With r2SCAN+rVV10, we obtain for the band of the bend of OH bonded to Si (mixed with the rock of CH3 bonded to N; the higher in wavenumber of 2 such; one mode per cell) at the reacting site after the step O-H* + SiMe3(NMe2) → O-SiMe2(NMe2)* + CH4 on amorphous SiO2 with 4.1 OH per nm² (1.5 nm² cell) (remark: such values missed their lab check in r2SCAN+rVV10; one small patch, and a learned potential made the glass; noisy force constants; the product may have lower forms) a ν̃_harm of 1195 cm-1.